Relaxed structures from a DFT study of F on O's site next to a vacancy of Y in Y2O3 (Ia-3); on the Y site with 6 O at a mean 2.28 Å

They can include metastable forms, forms that only their symmetry keeps from distorting, and reference structures, such as a clean host or a free molecule. Many lattices were held, and may come from another functional. Learned potentials proposed many of the starting structures, and made any amorphous part.

A supercell with the defect (1 F, 95 O and 63 Y atoms, charge -1, net moment 1 μB), relaxed in HSE06:
159
Lattice="0 -10.6089 -10.6089 -10.6089 10.6089 0 10.6089 0 -10.6089" pbc="T T T"
O 6.795 -6.694 -20.17
O 9.564 -9.119 -19.839
O 1.382 -1.044 -19.732
Y 7.613 -5.315 -18.566
Y -2.303 0.004 -18.567
Y 5.312 -2.665 -18.213
Y -0.005 2.649 -18.216
O 9.226 -6.361 -17.392
O 3.927 -4.256 -17.384
O 1.379 1.033 -17.422
O 6.353 -6.791 -17.273
O 1.048 -3.807 -17.283
O -1.048 -1.494 -17.299
O -1.494 1.376 -16.956
O 6.799 -3.923 -16.946
O 3.809 -1.381 -16.949
Y 7.97 -7.609 -15.884
Y 0.004 -5.302 -15.911
Y 5.315 -5.3 -15.898
Y 2.652 -2.994 -15.899
Y -2.666 -2.302 -15.928
Y -5.303 -0.001 -15.912
Y -0.001 0 -15.911
Y 2.646 2.303 -15.933
Y 0.001 5.302 -15.912
O 3.812 -6.672 -14.86
O -1.492 -3.931 -14.878
O 9.124 -3.915 -14.86
O -3.834 1.383 -14.879
O 1.462 -1.393 -14.845
O -4.271 -1.51 -14.555
O 1.036 1.489 -14.594
O 4.254 -3.805 -14.515
O 6.34 -1.484 -14.518
O -1.031 3.838 -14.526
O 3.914 -9.567 -14.421
O 6.689 -6.346 -14.404
O 1.37 -4.265 -14.422
O -1.392 -1.069 -14.437
O 3.93 1.039 -14.439
Y -0.054 -2.691 -13.664
Y 5.29 -7.957 -13.621
Y -2.317 -5.318 -13.26
Y -2.996 0.007 -13.265
Y 7.605 0.004 -13.256
Y 2.337 0.058 -13.265
Y -2.287 5.312 -13.251
Y 3.001 -5.293 -13.242
Y 0 -7.964 -12.917
Y -5.302 -2.661 -12.924
Y 5.289 -2.639 -12.886
Y 0.027 2.619 -12.895
O -1.544 1.267 -12.302
O 1.385 -6.37 -12.114
O -3.935 -4.283 -12.118
O 6.683 -4.246 -12.095
F 1.187 -1.686 -12.063
O -6.691 -1.056 -12.099
O 3.901 -1.039 -12.062
O 1.385 4.34 -12.064
O 4.26 -6.782 -11.992
O -1.028 -3.809 -12.009
O -4.363 1.464 -12.004
O 6.352 1.503 -11.996
O 4.277 3.829 -11.998
O -1.042 6.821 -11.98
O 1.701 1.52 -11.872
O 1.49 -9.236 -11.653
O -1.501 -6.694 -11.675
O -3.826 -1.395 -11.669
O 3.818 -3.915 -11.626
O 6.791 -1.368 -11.647
O -1.492 3.983 -11.625
Y -2.711 2.321 -10.752
Y 2.658 -7.617 -10.612
Y -0.002 -5.317 -10.614
Y 5.3 -5.298 -10.605
Y -2.649 -3.004 -10.59
Y -7.956 -2.309 -10.61
Y -5.3 -0.028 -10.612
Y 5.299 0.024 -10.603
Y 7.955 2.306 -10.607
Y 2.651 2.99 -10.63
Y 0.001 5.308 -10.602
Y 5.305 5.301 -10.608
Y -2.655 7.616 -10.606
Y 2.685 -2.297 -10.482
O 1.49 -3.976 -9.604
O -6.789 1.368 -9.568
O -3.83 3.929 -9.588
O -1.488 9.234 -9.564
O 3.826 1.389 -9.542
O 1.501 6.691 -9.544
O -1.697 -1.544 -9.349
O 1.045 -6.822 -9.237
O -1.384 -4.353 -9.153
O -4.277 -3.835 -9.22
O -6.353 -1.506 -9.22
O 4.346 -1.48 -9.221
O -1.213 1.673 -9.154
O 1.043 3.804 -9.207
O -4.254 6.788 -9.222
O -3.902 1.052 -9.144
O 6.692 1.053 -9.116
O -6.688 4.249 -9.121
O 3.938 4.277 -9.101
O -1.382 6.366 -9.105
O 1.544 -1.27 -8.901
Y -0.024 -2.627 -8.321
Y -5.292 2.645 -8.325
Y 5.303 2.657 -8.29
Y 0.001 7.961 -8.301
Y 2.286 -5.31 -7.968
Y -2.333 -0.084 -7.965
Y -7.605 -0.005 -7.961
Y -2.998 5.296 -7.974
Y 2.323 5.316 -7.958
Y 2.996 -0.012 -7.945
Y -5.292 7.956 -7.597
Y 0.064 2.697 -7.543
O -3.936 -1.051 -6.775
O 1.397 1.069 -6.769
O -1.366 4.274 -6.787
O -6.688 6.343 -6.812
O -3.914 9.565 -6.795
O 1.034 -3.843 -6.691
O -6.341 1.485 -6.696
O 4.275 1.508 -6.656
O -4.253 3.808 -6.7
O -1.036 -1.495 -6.621
O -1.472 1.397 -6.394
O -9.122 3.914 -6.358
O -3.81 6.672 -6.352
O 3.837 -1.386 -6.334
O 1.509 3.943 -6.328
Y -2.648 -2.307 -5.282
Y -5.304 -0.002 -5.306
Y 0.001 -0.003 -5.31
Y 2.67 2.301 -5.286
Y -2.653 2.996 -5.32
Y -5.315 5.3 -5.316
Y -7.97 7.606 -5.332
O 1.491 -1.377 -4.265
O -3.809 1.38 -4.269
O -6.798 3.918 -4.269
O 1.045 1.49 -3.918
O -1.045 3.807 -3.934
O -6.353 6.789 -3.941
O -1.38 -1.032 -3.796
O -3.925 4.255 -3.832
O -9.225 6.359 -3.823
Y 0.005 -2.65 -3.001
Y -5.313 2.66 -3.005
Y 2.303 -0.007 -2.651
Y -7.613 5.31 -2.649
O -1.38 1.041 -1.485
O -9.562 9.118 -1.379
O -6.793 6.689 -1.047
Y -10.608 10.608 0
